Simulation summary

With HSE06 hybrid DFT, we obtain for MnZnF4 (P2_1/c) (remark: not the ground state) a magnetization M of 0.83 μ_B/atom. Calculations on Ti4MoNi (P4/mmm) with vdW-DF-C09 yield an average DOS within approximately ±0.4 eV of the Fermi level of 1.391 states/eV per atom.